Simulation summary

## TlMn3Se5 (C2/m, monoclinic)
r2SCAN meta-GGA results
total magnetic moment per atom: 1.33 μB/atom

## Ba6Ni7F26 (Immm, orthorhombic)
r²SCAN+U results
magnetisation μ_0M: 0.043 T

## YCu4Ge2 (Cmmm, orthorhombic)
r2SCAN meta-GGA results
spectral width of the indefinite-permittivity range: 0.00 eV
⟨ε_2^inter⟩ (800–2500 nm): 26

## La3VN5 (I4/mcm, tetragonal)
HSE06 hybrid DFT results
calculated E_gap: 0.00 eV

## Li4ScCrO6 (C2, monoclinic)
HSE06 hybrid DFT results
calculated E_gap: 2.26 eV

## SrCoPoO5 (C2/c, monoclinic)
r²SCAN+U shifted to the HSE06 gap results
index of refraction at 20° to the a-axis for a wavelength of 589 nm: 2.06
refractive index n for 589 nm light polarised at 44° to the c axis: 2.48
refractive index along the b axis at 589 nm: 2.45

## La8GaAl2 (C2/m, monoclinic)
r2SCAN meta-GGA results
gallium electric field gradient (V_zz): -4.00 ×10²¹ V/m²
η_Q(Ga): 0.96
modulus of the gallium nuclear quadrupole coupling e²Qq/h: 16.5 MHz
highest ν_NQR(Ga): 9.44 MHz
aluminum electric field gradient (V_zz): -1.33 ×10²¹ V/m²
η_Q(Al): 0.47

## TbSb2O4Cl (P4/mmm, tetragonal)
r²SCAN shifted to the HSE06 gap results
refractive index n (λ → ∞): 2.31
high-frequency dielectric constant ε_∞: 5.34
refractive index at 589 nm: 2.44
birefringence Δn at long wavelengths: 0.105
birefringence at 589 nm: 0.063
photon energy at which the direct absorption coefficient reaches 1 μm⁻¹: 2.49 eV